DFT results

r2SCAN+rVV10 predicts that the reaction In-O + H2S → In-SH + H-O of one molecule with one In-O bond in amorphous InGaZnO4 (at one 2.12 Å bond picked as typical, with the attacked In bonded to 5 O, and the leaving O to 4 In at angles of 90°, 99° and 117° to the bond) (remark: a learned potential made the glass) has a calculated Eg (Γ point, unreacted cell without the molecule) of 1.32 eV and a calculated reactant-state energy gap of the cell at the Gamma point (molecule alongside) of 1.23 eV.
PBE0-D3(BJ) on r2SCAN+rVV10 geometries gives the reaction Si-C + HBr → Si-Br + H-C of one molecule with one Si-C bond in hydrogen-free silicon oxycarbide glass with 9 atomic percent carbon (simulated as Si42C10O64) (scission of one typical 1.85 Å bond, first shell of attacked Si: 3 O + 1 C, of departing C: 4 Si, Si–C–Si angles involving this bond 106°, 114° and 122°) (remark: the glass is a bond-switching model; the highest of 3 saddles; a higher saddle may lie on the way; the search may have missed a lower form) a calculated supercell bandgap at the Γ point in the transition state of 3.96 eV.
PBE0-D3(BJ) on r2SCAN+rVV10 geometries gives the reaction Si-N + HBr → Si-Br + H-N of one molecule with one Si-N bond in amorphous silicon nitride with excess silicon and 13 at.% incorporated H (SiN:H, simulated as Si52N56H16) (one 1.78 Å Si–N linkage selected for low TS energy, attack at the Si center bearing 3 N and 1 Si, leaving N bridging 3 Si at 103° and 113° to the linkage) (remark: the glass is a bond-switching model; the attacked bond doesn't fully break) a calculated supercell bandgap at the Γ point in the transition state of 3.94 eV and a calculated Γ–Γ gap of the periodic cell in the product configuration of 3.93 eV.
r2SCAN+rVV10 gives the reaction Si-O + HBr → Si-Br + H-O of one molecule with one Si-O bond in x = 1.75 composition of a-SiOₓ modeled by Si40O70 (attack at the Si of one SiO4 unit, 1.62 Å bond taken as typical, leaving O shared by 2 Si with a bridging angle of 127°) (remark: the glass is a bond-switching model; the attacked bond doesn't fully break) a calculated supercell bandgap at the Γ point in the transition state of 4.71 eV and a calculated Γ–Γ gap of the periodic cell in the product configuration of 4.82 eV.
PBE0-D3(BJ) on r2SCAN+rVV10 geometries gives the reaction Hf-O + H2 → Hf-H + H-O of one molecule with one Hf-O bond in Hf2Si2O5N2 with an amorphous structure (one representative reaction site, r(Hf–O) = 2.17 Å, first shell of attacked Hf: 6 O + 1 N, of leaving O: 1 Si + 2 Hf, at 98° and 121° from the O–Hf bond) (remark: a learned potential made the glass; the attacked bond doesn't fully break) a calculated supercell bandgap at the Γ point in the transition state of 5.27 eV and a calculated Γ–Γ gap of the periodic cell in the product configuration of 5.31 eV.